DFT results

Task: estimate the r²SCAN+rVV10 result for (ZnO)0.7(SnO2)0.21(WO3)0.09 glass (remark: a learned potential made the glass).
Answer: density 6.160 g cm⁻³, E-modulus 91.774 GPa, avg. CN of cations 4.711, average bond length 1.999 Å and formation energy relative to the pure elements -1.713 eV atom⁻¹

Task: estimate the r²SCAN+rVV10 result for amorphous Ge28Te37Se35 (remark: a learned potential made the glass).
Answer: density 4.826 g cm⁻³, E-modulus 17.742 GPa, average coordination number Z 2.587, average bond length 2.522 Å and formation energy relative to the pure elements -0.069 eV atom⁻¹

Task: estimate the r2SCAN result for amorphous Ni56Ir28P16 (remark: a learned potential made the glass).
Answer: density 12.6 g cm⁻³

Q: What does r2SCAN give for amorphous Ti53Si32Cu15 (remark: a learned potential made the glass)?
A: The density is 4.847 g cm⁻³, the average coordination number Z is 11.823, the average bond length is 2.766 Å and the formation energy relative to the pure elements is -0.415 eV atom⁻¹.